DFT results

formula & symmetry & case & method & Curie temperature by the fit to orders [K] & measured \\
\hline
KNiRuO$_4$ & P$\bar{1}$, No. 2 & transition: Curie & r2SCAN+U fit to orders, Monte Carlo & 100 & - \\
Cr$_2$VO$_6$ & Pna2$_1$, No. 33 & transition: Curie & r2SCAN+U fit to orders, Monte Carlo & 403 & - \\
La$_2$CoMnO$_6$ & P2$_1$/c, No. 14 & - & r2SCAN+U fit to orders, Monte Carlo & 268 & Curie temperature 226 K (double perovskite) \\
inverse spinel NiFe$_2$O$_4$ & Imma, No. 74 & transition: Curie & r2SCAN+U fit to orders, Monte Carlo & 714 & NiFe2O4 (spinel, Fd-3m): Curie temperature 858 K (inverse spinel) \\
CoMnF$_6$ & R$\bar{3}$, No. 148 & - & r2SCAN+U fit to orders, Monte Carlo & 24 & - \\
Ni$_2$Mn$_3$O$_8$ & C2/m, No. 12 & transition: Curie & r2SCAN+U fit to orders, Monte Carlo & 202 & - \\
RbMnF$_4$ & Pbam, No. 55 & transition: Curie & r2SCAN+U fit to orders, Monte Carlo & 60 & - \\
NiMnF$_6$ & R$\bar{3}$, No. 148 & transition: Curie & r2SCAN fit to orders, Monte Carlo & 27 & Curie temperature 39 K (ordered VF3 type) \\
GdFeO3-type SmTiO$_3$ & - & - & r2SCAN fit to orders, Monte Carlo & 111 & - \\
Cr$_2$VMoO$_8$ & Cm, No. 8 & - & r2SCAN+U fit to orders, Monte Carlo & 118 & - \\
spinel CoFe$_2$O$_4$ & Fd$\bar{3}$m, No. 227 & transition: Curie & r2SCAN+U fit to orders, Monte Carlo & 274 & Curie temperature 790 K (inverse spinel) \\
Ni4Mn5F18 & P321 & transition: Curie & r2SCAN+U fit to orders, Monte Carlo & 87 & - \\
MnF$_3$ & P6/m, No. 175 & transition: Curie & r2SCAN+U fit to orders, Monte Carlo & 171 & - \\
Na$_2$CrF$_4$ & P2$_1$/c, No. 14 & - & r2SCAN+U fit to orders, Monte Carlo & 8 & - \\
K$_2$Mn$_3$F$_{12}$ & R$\bar{3}$m, No. 166 & transition: Curie & r2SCAN+U fit to orders, Monte Carlo & 145 & - \\
Mn$_7$SiO$_{12}$ & P4$_2$/nmc, No. 137 & transition: Curie & r2SCAN+U fit to orders, Monte Carlo & 270 & - \\
LiV$_4$O$_8$ & P1, No. 1 & transition: Curie & r2SCAN+U fit to orders, Monte Carlo & 259 & - \\
double perovskite Lu$_2$NiMnO$_6$ & - & - & r2SCAN+U fit to orders, Monte Carlo & 87 & Curie temperature 45 K \\
NaLiMnO$_3$ & C2/m, No. 12 & - & r2SCAN+U fit to orders, Monte Carlo & 15 & - \\
Mn$_2$VF$_6$ & P$\bar{3}$1m, No. 162 & transition: Curie & r2SCAN fit to orders, Monte Carlo & 48 & - \\
CdI2-type MnO$_2$ & - & transition: Curie & r2SCAN+U fit to orders, Monte Carlo & 71 & - \\
CsCr$_5$Se$_8$ & C2/m, No. 12 & - & r2SCAN fit to orders, Monte Carlo & 164 & - \\
Rb$_2$CrCl$_4$ & Cmce, No. 64 & - & r2SCAN+rVV10 fit to orders, Monte Carlo & 209 & Curie temperature 52.4 K (orthorhombically distorted K2NiF4 type) \\
rhombohedral La$_2$NiMnO$_6$ & R$\bar{3}$, No. 148 & transition: Curie & r2SCAN+U fit to orders, Monte Carlo & 259 & La2NiMnO6 (phase not stated): Curie temperature 285 K (quenched from 1000 C) \\
AgCr$_2$Se$_3$Cl & Ima2, No. 46 & - & r2SCAN fit to orders, Monte Carlo & 256 & - \\
LiCrVSe3 & R-3 & transition: Curie & r2SCAN+rVV10 fit to orders, Monte Carlo & 132 & - \\
MnO(OH) & P2$_1$, No. 4 & transition: Curie & r2SCAN+U fit to orders, Monte Carlo & 118 & - \\
Ni$_3$Fe$_2$GeO$_8$ & R$\bar{3}$m, No. 166 & transition: Curie & r2SCAN fit to orders, Monte Carlo & 482 & - \\
α-VO(SO$_4$) & P4/n, No. 85 & - & r2SCAN+U+rVV10 fit to orders, Monte Carlo & 6 & Curie temperature 4.2 K (α, approximate) \\
V$_2$O$_3$F & Pc, No. 7 & - & r2SCAN+U fit to orders, Monte Carlo & 181 & - \\
VTcF6 & R-3 & transition: Curie & r2SCAN+U fit to orders, Monte Carlo & 290 & - \\
Cs$_3$CoFe$_3$O$_8$ & P1, No. 1 & transition: Curie & r2SCAN+U fit to orders, Monte Carlo & 1143 & - \\